Computed values

When Co4NbRh (F-43m) (AFM ↑↑↓↓) is calculated with MS-PBEl (remark: doubtful), the energy relative to the parallel start is 169.4 meV per Co atom.

When α-cobalt metal (P6_3/mmc) (udud magnetic order) is calculated with DFT-r2SCAN (remark: doubtful), the energy relative to the parallel start is 312.8 meV per Co atom.

We ran BEEF-vdW on CoPd2 (Immm) (spins up-down-up-down) (remark: doubtful) and found that its energy relative to the parallel start is 104.8 meV per Co atom.

We ran DFT-HSE06 on Rh4CoSi2 (R-3m) (spins up-up-down) (remark: doubtful) and found that its energy relative to the parallel start is -46.00 meV per Co atom.

When CoPt2 (Immm) (spins up-up-down-down) is calculated with DFT-PBEsol (remark: doubtful), the energy relative to the parallel start is 128.1 meV per Co atom.

When BiCoRh2 (I4/mmm) (spiral magnetic structure, 120° turn angle) is calculated with HSE12s (remark: doubtful), the energy relative to the parallel start is 51.15 meV per Co atom.